Simulation summary

monoclinic ZrO2, indium dopant on a zirconium site, defects of charge -1, no scattering by free electrons or holes, mean over crystal directions by HSE06 (partly with r2SCAN force constants) + T-matrix and Boltzmann transport (remark: the same calculation in r2SCAN missed its lab check on dopants that give free carriers; the defect's scattering is probably a little low; the host's anharmonic force constants fit less well than usual) => defect density required to reduce the lattice thermal conductivity by 10% at 300 K 1.6e+20 per cm³
the gas-phase protolysis Ir(acac)(cod) + HCl → Ir(cod)Cl + Hacac, Hacac: acetylacetone (enol), acac: acetylacetonate, cod: 1,5-cyclooctadiene by ωB97X-D3(BJ) => new Ir–Cl bond length in the first product 2.29 Å, Mayer bond index for the Ir-Cl bond formed in the first product 0.84, Hirshfeld partial charge on the Ir atom of the first product 0.24 e, H-O distance (new bond, second product) 1.01 Å, MBO(H–O) for the new bond in the second product 0.86
the aqueous oxidation of the Si-Si bond of SiH2-Si on an edge of a ten-atom cage cut from silicon and capped with H, as on a (100) face (a cluster model of silicon) by H2O2, 3 further explicit waters, etchant at 1 mol/L, multistep oxidation by PBE0-D3(BJ)/SMD//B3LYP-D4 (remark: this method missed its lab check; a lower path may exist) => maximum Gibbs energy rise from the reactants or any minimum to a later transition state at 25 °C 125.1 kJ mol⁻¹, log10 of the Eyring rate constant per bond (s⁻¹) at 25 °C and 1 M etchant -9.1
gas-phase protolysis Ni(CH2CHCH2)Cp + N2H4 → Ni(CH2CHCH2)(NH2NH) + CpH by r2SCAN-D4//ωB97X-D3(BJ) (remark: the same calculation in ωB97M-V missed its lab check on transition metals' reaction enthalpies) => heat of reaction ΔH at 298 K 80.1 kJ mol⁻¹
gas-phase reaction Pb(OH)2 → Pb(OH) + OH by ωB97M(2)//PBE0-D3(BJ) (remark: not checked against measurements) => DH_298 (bond dissociation enthalpy) 334.3 kJ mol⁻¹
Al/Sc-terminated Al3Sc(111) with adsorbed AlBr2 by optB88-vdW//rev-vdW-DF2 (remark: the same calculation in rev-vdW-DF2 missed its lab check) => E_form (ref. Al(s), HBr(g), H2(g)) -3.60 eV
the reaction cyclo[CH2CH2CH2CH2CH]* → cyclo[CH2CH2CH2CHCH]* + H* on Al-terminated Al3Ti(110) by optB88-vdW//rev-vdW-DF2 (remark: not checked against measurements) => surface reaction energy ΔE, each adsorbate in its own cell 0.40 eV
amorphous phase of In-Ga-Zn-O with 4:1:1 cation stoichiometry, O atom (bonded to 3 In and 1 Zn; to 3 In without the defect; 3.30 Å from the defect) at interstitial H (charge -1; as a hydroxyl; nearest metals Ga at 2.3 Å, In at 2.4 Å, In at 2.6 Å, Zn at 2.7 Å and In at 2.7 Å) by HSE06 on r2SCAN geometries (remark: such values missed their lab check; a learned potential made the glass; metals trap two of the electrons, and in HSE06 such forms are almost never as stable as charge +1) => NQCC C_Q for ¹⁷O -3.14 MHz
Al3Zr in I4/mmm, tetragonal, ruthenium dopant on an aluminum site, Al 4d site, D0_23 structure by RPBE + defect scattering theory (remark: not checked against measurements) => direction-averaged residual resistivity per atomic percent in the dilute limit 62.2 μΩ cm per at.%
gas-phase dissociative ionization e⁻ + ZnMe(OiPr) → Zn(OiPr) + CH3⁺ + 2 e⁻ by ωB97M-V//ωB97X-D3(BJ) (remark: not checked against measurements) => reaction threshold energy from thermochemistry at 0 K 12.98 eV
Σ19 (331)[1-10] symmetric tilt grain boundary in rock-salt MgO by HSE06 (remark: not checked against measurements) => GB energy 2.236 J/m^2
gaseous Rh(EtCp)(CO)2, 10 Pa diluted in 100 Pa N2 by unimolecular rate theory on PBE0-D3(BJ) (remark: the same calculation in ωB97M-V missed its lab check on main-group rates; a ground state's spin is unsure) => log10(k_max / s⁻¹) for total one-step unimolecular decomposition at 100 °C, with k_max an upper bound -14.9, log10(k_max / s⁻¹) for total one-step unimolecular decomposition at 200 °C, with k_max an upper bound -7.9, log10(k_max / s⁻¹) for total one-step unimolecular decomposition at 300 °C, with k_max an upper bound -3.3, log10(k_max / s⁻¹) for total one-step unimolecular decomposition at 400 °C, with k_max an upper bound -0.1, minimum possible temperature for the overall single-step unimolecular decomposition rate to reach 0.01 s⁻¹ 340 °C
BN in F-43m, cubic, sulfur on a nitrogen site at a coherent twin boundary (CTB) on (111), twinned by rotation, not reflection, net charge +1 by PBEsol on r2SCAN geometries (remark: not checked against measurements) => dopant segregation energy at the site closest to the fault plane, taken from the side of the polar fault with the lower dopant energy, negative values meaning segregation is favored -0.104 eV
vacancy-compensated Gd-doped Pca2₁ HfO2, Gd on 6.25% of cation sites and vacancies on 1.56% of O sites, (111) layer strained biaxially by -3%, random alloy modelled by a single Hf30Gd2O63 SQS, no domain walls, long axis as 1 and polarization direction as 3, fluorite taken as the nonpolar reference by r²SCAN (remark: not checked against measurements) => piezoelectric strain coefficient d33,f of a clamped thin film, normal to the film plane -5.07 pm/V
ordered In0.125Al0.875N in Cm, monoclinic, zinc dopant on an aluminum site, chemically ordered alloy, 4b site, 4 N neighbors, mean bond length 1.90 Å by DD-RSH-CAM (remark: a lower state may be missing; a further charge may be stable; this method missed its lab check) => maximum stable charge state, q_max 1 e, lowest stable defect charge state -1 e
inward diffusion of H at the ferromagnetic Co(0001) surface, 2.1 × 10¹⁴ H atoms/cm², from the preferred adsorption site to the preferred site up to 2.15 Å below the surface, tunneling not included by rev-vdW-DF2 + harmonic transition-state theory => log₁₀[k(200 °C)/s⁻¹] 2.3, log₁₀[k(300 °C)/s⁻¹] 4.2, log₁₀[k(400 °C)/s⁻¹] 5.5
gaseous In(NMe3), name: (trimethylamine)indium by r2SCAN-D4//ωB97X-D3(BJ) (remark: not checked against measurements; more diffuse functions might bind the anion more; the ion is at best metastable) => vertical detachment energy (VDE) of the anion 0.23 eV
amorphous InGaZnO4 of low density (4.75 g/cm³), Zn atom (bonded to 4 O; 3.83 Å from the defect) at an O vacancy holding one H (charge +1; as H on metal; the missing O was bonded to 2 In and 1 Ga; nearest metals Ga at 1.7 Å, In at 2.0 Å, In at 2.4 Å, Ga at 3.3 Å and Zn at 3.8 Å) by r²SCAN (remark: not checked against measurements; a learned potential made the glass; without the cell's charged background, about 0.2 eV higher per unit of positive charge; with the core hole its sign may differ) => initial-state contribution to the Zn 1s binding energy shift from the average over Zn atoms in the defect-free film 0.62 eV, defect-induced initial-state shift in the Zn 1s binding energy of the same atom 0.21 eV
diamond-cubic Ge in Fd-3m, cubic, substitutional iridium impurity by DD-RSH-CAM => nearest-neighbour distance d_NN of Ir (neighbour: Ge), charge +1 2.39 Å, magnitude of the Ir displacement from its lattice site for defect charge +1 0.08 Å, nearest-neighbour distance d_NN of Ir (neighbour: Ge), charge 0 2.37 Å, magnitude of the Ir displacement from its lattice site for defect charge 0 0.05 Å, nearest-neighbour distance d_NN of Ir (neighbour: Ge), charge -1 2.32 Å, magnitude of the Ir displacement from its lattice site for defect charge -1 0.26 Å
ferroelectric LiTaO3 in R3c, Ti on Ta's site by G₀W₀@r2SCAN + r2SCAN relaxation energies (remark: less sure for a partly filled d or f shell; the host's gap is unsure; not converged with the cell's size; not checked against measurements) => (3+/2+) charge transition level above the VBM 1.43 eV, (-/2-) charge transition level above the VBM 5.32 eV
3C-SiC:As (F-43m, 0.926% of C sites, [As] = 4.5×10²⁰ cm⁻³), host at its undoped r2SCAN lattice constants, with an ordered array of neutral impurities by r²SCAN (remark: not checked against measurements) => mean linear eigenstrain of the cell 0.217 %, dopant-induced linear strain normalized to dopant density 4.83 Å³, calculated lattice-strain component of ΔE_g upon doping 0.004 eV
a single Cu adatom on Cu(111) with Mg in a quarter of its top layer by r2SCAN+rVV10 (remark: not checked against measurements; the added element's arrangement is assumed) => ΔE_hop, easy direction 0.679 eV, adatom–surface atom exchange barrier, E_ex 0.918 eV
gas-phase reaction SeI2 + NH3 → SeI(NH2) + HI by ωB97M-V//PBE0-D3(BJ) (remark: not checked against measurements; the barrier from the reactants' complex may be much higher) => one-step activation enthalpy at 298 K relative to the separated reactants 67.6 kJ mol⁻¹, one-step free-energy barrier at T = 298 K and p = 1 bar, measured from the isolated reactants 112 kJ mol⁻¹, one-step free-energy barrier at T = 500 K and p = 1 bar, measured from the isolated reactants 144 kJ mol⁻¹, one-step free-energy barrier at T = 700 K and p = 1 bar, measured from the isolated reactants 175 kJ mol⁻¹
tetragonal (P42/nmc) HfO2 with Sc on 6.25% of the cation sites and F on 3.12% of the anion sites, stress-free, one quasi-random Hf30Sc2O62F2 cell by r2SCAN+rVV10 (remark: not checked against measurements) => tr(ε_∞)/3 4.68